1. bare (0001) face of ruthenium, reaction Hf(NMe2)4 → Hf(NMe2)3* + NMe2* (Hf(NMe2)4 = tetrakis(dimethylamido)hafnium) at a full inhibitor layer of butanal (bound by butanal → C4H7O* + ½ H2; 3.8 per nm²), A = 1.57 nm² per cell: r2SCAN+rVV10 (remark: the inhibitors move aside, over an unknown barrier) interatomic distance between the reacting hafnium and nitrogen atoms at the transition state 2.95 Å, interatomic distance between the reacting nitrogen and ruthenium atoms at the transition state 2.21 Å
2. bare (110) face of tungsten, reaction Hf(NMe2)4 → Hf(NMe2)3* + NMe2* (Hf(NMe2)4 = tetrakis(dimethylamido)hafnium) at a full inhibitor layer of p-toluidine (bound by toluidine → C7H8N* + ½ H2; 2.0 per nm²), A = 1.48 nm² per cell: r2SCAN+rVV10 (remark: an unconfirmed saddle; the inhibitors move aside, over an unknown barrier) interatomic distance between the reacting hafnium and nitrogen atoms at the transition state 2.80 Å, interatomic distance between the reacting nitrogen and tungsten atoms at the transition state 2.36 Å
3. bare C54 TiSi<sub>2</sub>(001) surface, reaction Hf(NMe2)4 → Hf(NMe2)3* + NMe2* (Hf(NMe2)4 = tetrakis(dimethylamido)hafnium) at a full inhibitor layer of pyridine (bound by pyridine → C5H4N* + H*; 3.8 per nm²), less one molecule per cell,, A = 1.57 nm² per cell: r2SCAN+rVV10 (remark: an unconfirmed saddle; the inhibitors move aside, over an unknown barrier; the slab has a lower form) interatomic distance between the reacting hafnium and nitrogen atoms at the transition state 2.67 Å, interatomic distance between the reacting nitrogen and titanium atoms at the transition state 2.23 Å
4. bare (111) face of copper, reaction HfCp(NMe2)3 → Hf(C5H5)(NMe2)2* + NMe2* (HfCp(NMe2)3 = (cyclopentadienyl)tris(dimethylamido)hafnium) at a full inhibitor layer of methanesulfonic acid (bound by MeSO3H → CH3SO3* + ½ H2; 5.4 per nm²), A = 1.48 nm² per cell: r2SCAN+rVV10 (remark: a surface atom is drawn up, over an unknown barrier; an inhibitor lifts off the surface, over an unknown barrier; an unconfirmed saddle; includes a rearrangement of the surface; the inhibitors move aside, over an unknown barrier; the reference layer relaxed to a lower form) interatomic distance between the reacting hafnium and nitrogen atoms at the transition state 3.87 Å, interatomic distance between the reacting hafnium and copper atoms at the transition state 4.11 Å, interatomic distance between the reacting nitrogen and copper atoms at the transition state 2.52 Å